DFT results

hydroxylated α-Al2O3(0001), with 15.3 bridging OH per nm², after adsorbing 2.9 HCl per nm², 1.37 nm² cell by rev-vdW-DF2//r2SCAN+rVV10 -> vacuum level shift relative to the unmodified surface, referenced to the electrostatic potential deep in the slab 2.53 eV
fluorinated ZrO₂(001) (monoclinic), 7.5 bridging F nm⁻², after adsorption of 0.9 HF nm⁻², 1.07 nm² slab cell by rev-vdW-DF2//r2SCAN+rVV10 -> vacuum level shift relative to the unmodified surface, referenced to the electrostatic potential deep in the slab 0.04 eV
fluorine-modified α-MoO₃(010) (5.4 O/nm² of the bare surface replaced, each by 2 F), 1.29 nm² slab cell by r2SCAN+rVV10 (remark: a rebuilt layer, which a real surface needn't reach; the slab may be too thin) -> vacuum level shift relative to the unmodified surface, referenced to the electrostatic potential deep in the slab 0.03 eV
initially bare AlN(101̄0) surface at HBr coverage of 9.7 nm⁻², 0.93 nm² slab cell by rev-vdW-DF2//r2SCAN+rVV10 (remark: a rebuilt layer, which a real surface needn't reach) -> vacuum level shift relative to the unmodified surface, referenced to the electrostatic potential deep in the slab 2.56 eV
Si(111)-H surface (one H on each top Si atom) at an adsorbed HF coverage of 0.9 per nm², 1.15 nm² slab cell by RPBE//r2SCAN+rVV10 (remark: a rebuilt layer, which a real surface needn't reach; r2SCAN+rVV10 missed its lab check on level shifts) -> vacuum level shift relative to the unmodified surface, referenced to the electrostatic potential deep in the slab 0.37 eV
clean (101) surface of anatase TiO₂ with 7.8 O nm⁻² exchanged for Cl at a ratio of 2 Cl per O, 1.16 nm² slab cell by HSE06//r2SCAN+rVV10 (remark: a rebuilt layer, which a real surface needn't reach) -> vacuum level shift relative to the unmodified surface, referenced to the electrostatic potential deep in the slab 1.51 eV
initially bare bixbyite In₂O₃(111) surface after replacement of 0.6 O/nm² with Br (2 Br per O replaced), 1.78 nm² slab cell by r2SCAN+rVV10 -> vacuum level shift relative to the unmodified surface, referenced to the electrostatic potential deep in the slab 0.23 eV
MoS₂ monolayer after replacement of 5.7 S/nm² with 2 O per S, 1.40 nm² slab cell by r2SCAN+rVV10 (remark: a rebuilt layer, which a real surface needn't reach) -> vacuum level shift relative to the unmodified surface, referenced to the electrostatic potential deep in the slab 1.76 eV